DFT results

Cu3Ga3S2O4 (P-1, triclinic) by SevenNet-0 (machine-learned potential) -> bulk elastic modulus 84 GPa
In5GaP3Sb3 (P3m1, trigonal), point defect Se_Sb (site 1 of 3), 1 out of 9 by hybrid DFT (HSE06) -> computed electronic gap between occupied and empty levels 0.000 eV
TaNi6Ga (P-6m2, hexagonal), neutral point defect Va_Ni (site 1 of 2), relative to the pure elements, supercell of 24 atoms by r2SCAN+rVV10 -> formation energy E_f 1.7 eV
BaYB12 (P4/mmm), O substituting for B (site 1 of 3), 1 in 24 by SevenNet-l3i5 (machine-learned potential) -> substitution energy E_sub -0.6 eV